First-principles data

With r²SCAN, we obtain for an orthorhombic VWSi4(0 1 0) slab (space group #65) (15.6 Å thick layer) an electronic DOS in a window of about ±0.2 eV centered on the Fermi energy of 0.500 states/eV per atom.

Calculations on an orthorhombic TaNb2CN2(0 1 0) slab (space group #71) (8.8 Å thick layer) with LDA yield an electronic DOS in a window of about ±0.2 eV centered on the Fermi energy of 0.480 states/eV per atom.